First-principles data

formula	symmetry	method	remark	orientationally averaged effective hole mass (harmonic average) [m_0]
hexagonal TeAsCl	P63mc, #186	DFT-LDA	-	0.804
Al4PAs2Sb	P-42m	vdW-DF3-opt2	-	0.246
trigonal Rb2KAt3	P-3m1, #164	TM	-	0.883
rhombohedral RbBaSrO6Cl	R3m, #160	rMS-RPBEl	doubtful	2.841